First-principles data

GGA-PBE predicts that In<sub>2</sub>GaAs<sub>3</sub> (Imm2, orthorhombic) (shear strain of +4.5% between the [001] and [100] directions) (remark: without LO-TO splitting) has a highest phonon wavenumber at q = 0 (without LO–TO splitting) of 235 1/cm.